DFT results

We ran r2SCAN on the (001) facet of LaSb3O9 in Cmcm, #63 (half a layer of LaO termination above O, from the bulk band edges) and found that its EA is 2.96 eV.

When the (010) facet of ordered Mg0.5Cd0.5Te in Pmn2_1, #31 (CdTe termination above CdTe, from the bulk band edges) is calculated with HSE06, the EA is 3.64 eV.

We ran r2SCAN+rVV10 on the (1110) facet of ordered Mg0.2Hg0.8Te in I-4m2, #119 (MgHg4Te5 termination above MgHg4Te5, from the bulk band edges) and found that its EA is 5.09 eV.

We ran HSE06 on the (10-10) facet of alpha-diboron trioxide in P3_121, #152 (BO (out of BO2) termination above BO, O, O, BO, B, BO2 and O, from the bulk band edges) and found that its EA is 1.49 eV.

We ran HSE06 on the (100) facet of CaBiO(PO4) in P-1, #2 (BiO2 termination above O, from the bulk band edges) and found that its EA is 1.68 eV.

We ran HSE06 on the (114) facet of Ba3Cu2O5 in Immm, #71 (Cu termination above BaO, from the bulk band edges) and found that its EA is 2.53 eV.

When the (010) facet of HfV2O6 in C2/m, #12 (HfV2O6 termination above HfV2O6, from the bulk band edges) is calculated with HSE06, the EA is 3.74 eV.

When the (211) facet of Tb3Cu3Sb4 in I-43d, #220 (Cu termination above Sb, from the bulk band edges) is calculated with r2SCAN (remark: 4f levels left out), the EA is 4.67 eV.

We ran r2SCAN on the (010) facet of yttrium vanadate in Cmcm, #63 (half a layer of Y termination above 2 O, from the bulk band edges) and found that its EA is 3.47 eV.

We ran HSE06 on the (010) facet of Pd(SeO3)2 in P2_1/c, #14 (O termination above O, Se, O and Pd, from the bulk band edges) and found that its EA is 7.75 eV.

We ran r2SCAN on the (0001) surface of Cu3PO4 in P-3m1 (ending in 3 O over 3 Cu, from the bulk band edges) and found that its EA is 4.19 eV.

When the (110) surface of In3AsSe2S in Pmn21 (ending in S over InSe, from the bulk band edges) is calculated with r2SCAN+rVV10, the EA is 5.17 eV.

When the (110) facet of natalyite (NaVSi2O6) (O termination above VO, from the bulk band edges) is calculated with r2SCAN+U, the EA is 3.94 eV.

We ran r2SCAN on the (10-2) facet of Na2BeGeO4 in P2_1/c, #14 (Na termination above O, from the bulk band edges) and found that its EA is 0.97 eV.

When the (10-14) surface of KLuS2 in R-3m (ending in S over KLu, from the bulk band edges) is calculated with HSE06, the EA is 1.98 eV.

When the (001) facet of NiV4S8 in C2/m, #12 (S termination above S and 2 V, from the bulk band edges) is calculated with r2SCAN, the EA is 5.84 eV.